Computed values

solid Cr(C8H12BN)(CO)3 (C8H12BN has SMILES C1=CB2CCCCN2C=C1), molecular crystal, space group P21/c, 4 formula units per primitive cell / rev-vdW-DF2 (remark: this method missed its lab check on differences between like compounds; probably too high, as the crystal has no thermal expansion or disorder) / molar entropy of sublimation at T = 298 K and p = 1 bar 216 J/(mol K)
solid Be4(NO3)6O, molecular crystal, space group P3, 3 formula units per primitive cell / rev-vdW-DF2 (remark: this method missed its lab check on differences between like compounds; probably too high, as the crystal has no thermal expansion or disorder) / molar entropy of sublimation at T = 298 K and p = 1 bar 240 J/(mol K)